Crystal  Space group  System  Theory  Remark  Result  measured
Cu3NiPt4  P4/mmm  -1.5% uniaxial strain along [100]  HSE06 hybrid DFT  -  D(E) averaged from about 0.2 eV below to about 0.2 eV above E_F 0.330 states/eV per atom; DOS spin polarization near E_F -4.99 %; maximum local spin moment 1.323 μ_B  -
Cu9Au2PtNi3  Cm  -  PET-OMat-S (machine-learned potential)  -  incompressibility 157 GPa  -
In5GaAs4Sb2  P3m1  -  SG4  -  heat of formation -0.08 eV/atom  -
CsCl-type TlBr  Pm-3m  -  DFT-LDA  -  effective mass of electrons 0.15 m_e  electron mass = 0.525 m_e (CsCl structure, polaron mass, R point)
BaLaNiPO6  Cm  -  HSE06 hybrid DFT  -  computed electronic band gap 3.95 eV  -
WV3C2N2  P-6m2  -  PET-OMat-S (machine-learned potential)  -  heat of formation -0.54 eV/atom  -
Al3BN2Sb2  Pm  -  DFT-LDA  -  D(E) averaged from about 0.2 eV below to about 0.2 eV above E_F 0.251 states/eV per atom  -
HfTe5  Cmcm  +3% uniaxial strain along [001], other dimensions held  rev-vdW-DF2  -  uniaxial stress σ (positive in tension) 1.907 GPa  -
Ba2CdH6  I4/mmm  -  DFT-LDA  doubtful  hole conductivity effective mass (directional harmonic mean) 0.233 m_e  -
Ba2Mg2Sb3  C2/m  -  HSE06 hybrid DFT  -  shortest Mg–X distance (X in the first shell) 2.828 Å; distance from Mg to its farthest first-shell neighbor 3.008 Å  -
FePSe4  C2/m  -  r²SCAN+rVV10  -  magnetic moment 0.17 μ_B/atom  -
NiPt2Co2  Imm2  -0.75% biaxial strain in the (001) plane  EAM (force field)  -  volume per atom 12.4 Å³ per atom  -